Calculated properties

With HSE06, we obtain for Si dangling bond back-bonded to two Si and one O near the HfSiO$_{4}$/Si(001) interface (0.7 Å into the Si from interface 1, the upper (001) face of Si against HfSiO4, total charge 0, reaction: Si-H + H′2 → Si-H′ + HH′) (remark: one path at one site in one model; this method missed its lab check) a forward energy barrier of 2.07 eV.
With r2SCAN+rVV10, we obtain for a normal Si-Si bond near the interface between SiO$_{2}$ and Si$_{0.75}$Ge$_{0.25}$(001) strained to the Si lattice constant (1.5 Å into the Si0.75Ge0.25 from interface 1, total charge 0, reaction: Si-Si + HF → Si-F + H-Si) (remark: one path at one site in one model; not checked against measurements) a forward energy barrier of 0.11 eV, a back-reaction barrier, E$_{b}$,rev of 1.80 eV and an energy difference between final and initial states, E$_{f}$ − E$_{i}$ of -1.69 eV.
Calculations on V_O defect in the interface region of HfO$_{2}$ on Si(001) (2.7 Å into the amorphous HfO2 from interface 1, the upper (001) face of Si against HfO2, total charge 0, reaction: the O vacancy + H2 → 2 H on its cations) with RPBE (remark: one path at one site in one model; the start was held apart, and is no minimum; the H2 is bound to the site; a doubtful saddle; no saddle lies above both ends; not checked against measurements) yield a forward energy barrier of 0.00 eV.
Calculations on an N vacancy near the interface of SiO2 on the polar faces of GaN (0.7 Å into the GaN from interface 2, the N face, (000-1), of GaN against SiO2, total charge +2, reaction: H in the N vacancy → the vacancy + H on a nearby anion) with HISS (remark: one path at one site in one model; may include a change elsewhere in the stack; not checked against measurements) yield a forward energy barrier of 1.62 eV, a back-reaction barrier, E$_{b}$,rev of 2.11 eV and an energy difference between final and initial states, E$_{f}$ − E$_{i}$ of -0.48 eV.
With RPBE, we obtain for an O vacancy near the interface of orthorhombic HfO2(100) on amorphous SiO2 (0.3 Å into the orthorhombic HfO2 from interface 1, total charge 0, reaction: the O vacancy + H2 → 2 H on its cations) (remark: one path at one site in one model; the bonds that change differ from those named; not checked against measurements) a forward energy barrier of 1.60 eV, a back-reaction barrier, E$_{b}$,rev of 1.82 eV and an energy difference between final and initial states, E$_{f}$ − E$_{i}$ of -0.23 eV.
Calculations on a Si dangling bond (backed by two Si and one O) near the interface of SiO2 on Si(001) (1.2 Å into the Si from interface 1, total charge 0, reaction: Si-H + NH3 → Si-NH2 + H2) with r2SCAN (remark: one path at one site in one model; not checked against measurements) yield a forward energy barrier of 0.82 eV, a back-reaction barrier, E$_{b}$,rev of 0.94 eV and an energy difference between final and initial states, E$_{f}$ − E$_{i}$ of -0.12 eV.
Calculations on a Ge dangling bond backed by two Si and one Ge near the interface of SiO$_{2}$ on relaxed Si$_{0.5}$Ge$_{0.5}$(001) (1.4 Å into the Si0.5Ge0.5 from interface 1, total charge +1, reaction: Ge-H + H in a bond of the channel → bare Ge + H2) with HSE06 (remark: one path at one site in one model; this method missed its lab check) yield a forward energy barrier of 0.78 eV, a back-reaction barrier, E$_{b}$,rev of 0.86 eV and an energy difference between final and initial states, E$_{f}$ − E$_{i}$ of -0.08 eV.
With HSE06, we obtain for a N3≡Ga• dangling bond near the SiO$_{2}$/Al$_{0.25}$Ga$_{0.75}$N polar-face interfaces (0.6 Å into the Al0.25Ga0.75N from interface 1, the metal face, (0001), of Al0.25Ga0.75N against SiO2, total charge 0, reaction: among the atoms of Ga-H + H2O, a step that breaks Ga-H and O-H and forms Ga-O and H-H) (remark: one path at one site in one model; a more direct path may be much lower; not checked against measurements) a forward energy barrier of 1.15 eV and a back-reaction barrier, E$_{b}$,rev of 0.06 eV.
With RPBE, we obtain for a regular Si-O bond near the interface of SiO2 on the polar faces of 4H-SiC (model 4) (1.4 Å into the amorphous SiO2 from interface 1, the Si face, (0001), of 4H-SiC against SiO2, total charge 0, reaction: Si-O + H2 → Si-H + H-O) (remark: one path at one site in one model; not checked against measurements) a forward energy barrier of 2.36 eV, a back-reaction barrier, E$_{b}$,rev of 0.87 eV and an energy difference between final and initial states, E$_{f}$ − E$_{i}$ of 1.48 eV.